* CsIBr (space group C2/m), 100% unlike-species pairs, C2/m ordering: PBEsol energy relative to the Cm order with 100% unlike pairs -14.14 meV/atom